PbTaNbO6 (P-1, no. 2) (ordered P-1 structure with 67% unlike-atom pairs) was studied in SevenNet-l3i5 (machine-learned potential), where its formation energy per atom equals -2.40 eV per atom.